First-principles data

With PBEsol on HSE06 geometries, we obtain for interstitial Ni in wurtzite GaN in P63mc (charge +1, spin 1/2, about Cs symmetry, nucleus: Ni with 3 N at 1.92 to 1.98 Å and 6 Ga at 2.31 to 2.46 Å, part of the defect and with the most spin) (remark: not checked against measurements) a ⁶¹Ni quadrupole coupling constant of -44.3 MHz. Calculations on the Ni(Si) defect in Si (charge -2, spin 1, about C3v symmetry, nucleus: Ni with 4 Si at 2.25 to 2.26 Å, part of the defect and with the most spin) with PBEsol on HSE06 geometries (remark: not checked against measurements) yield a ⁶¹Ni quadrupole coupling constant of -25.7 MHz.